Simulation summary

formula  case  theory  remark  zirconium 3d5/2 core-electron binding energy shift (ΔCEBE) from the same level in the substrate [eV]
hydroxylated monoclinic ZrO₂ (-111) facet with 4.5 μ-OH groups per nm²  surface Zr atom (bonded to 6 O and H; 1.8 Å below the adsorbate-free surface's top heavy atom) beside intact adsorbed SiH2(NEt2)2, 0.75 nm⁻² coverage  PBEsol ΔSCF on r2SCAN+rVV10 geometries  its lab check passed, but had no case like this; a bond of the surface opens; less sure for a transition metal in a compound  0.08